- lead sesquioxide (Pb2O3) (P2_1/c): r2SCAN average linear thermal expansion coefficient at 100 K 4.0 ×10⁻⁶ K⁻¹, average linear thermal expansion coefficient at 200 K 6.1 ×10⁻⁶ K⁻¹, average linear thermal expansion coefficient at room temperature 7.1 ×10⁻⁶ K⁻¹, average linear thermal expansion coefficient at 400 K 7.6 ×10⁻⁶ K⁻¹, average linear thermal expansion coefficient at 500 K 7.9 ×10⁻⁶ K⁻¹, average linear thermal expansion coefficient at 700 K 8.1 ×10⁻⁶ K⁻¹
- P2 Sr4 Te1 (Fd-3m), absolute temperature 300 K: r2SCAN+rVV10 frequency ω at which the normalized cumulative κ_L of 100 nm grains reaches 50% 41 cm-1, frequency ω at which the normalized cumulative κ_L of 100 nm grains reaches 90% 107 cm-1
- lithium metaborate (LiBO2) (I-42d), conduction electrons: HSE06+SOC Seebeck coefficient at room temperature and a carrier concentration of 1e+18 cm⁻³ -411 μV/K, Seebeck coefficient at room temperature and a carrier concentration of 1e+19 cm⁻³ -219 μV/K, Seebeck coefficient at room temperature and a carrier concentration of 1e+20 cm⁻³ -71 μV/K
- In6 Pt1 Sr1 (P4/mmm): PBEsol+SOC ω_p (E ∥ a) 5.1 eV, c-axis plasma frequency 3.8 eV